{"compound": "m-ZrO2 (-111) slab in vacuum (P21/c, 5 cation layers)", "system": "after adsorption of 5 H2O per 44 Å² on each of the two surfaces", "method": "PBEsol on r2SCAN+rVV10 geometries", "remark": "not checked against measurements", "energy above the monoclinic bulk (space group P21/c), with H2O referenced to the free molecule at 0 K [meV per cation]": -227.9}
{"compound": "substrate-free HfO2 film with a thickness of 8 cation layers, cut parallel to the (110) plane of the polar Pca21 crystal", "system": "polar along c, each face carrying 5 H2O per 36 Å² surface cell", "method": "one-shot HSE06 on r2SCAN+rVV10 orbitals and geometries", "remark": "not checked against measurements", "energy above the monoclinic bulk (space group P21/c), with H2O referenced to the free molecule at 0 K [meV per cation]": -120.8, "energy of the parent bulk crystal relative to the bulk monoclinic (P21/c) phase [meV per cation]": 71.9}
{"compound": "a free-standing (110) film of 6 cation layers cut from tetragonal (P42/nmc) Hf0.5Zr0.5O2", "system": "indexed on a 3.6 × 3.6 × 5.2 Å cell, Hf and Zr in alternate planes, with 4 H2O taken up on each face per 26 Å² cell", "method": "PBEsol on r2SCAN+rVV10 geometries", "remark": "not checked against measurements", "energy above the monoclinic bulk (space group P21/c), with H2O referenced to the free molecule at 0 K [meV per cation]": -218.2, "energy of the parent bulk crystal relative to the bulk monoclinic (P21/c) phase [meV per cation]": 106.6}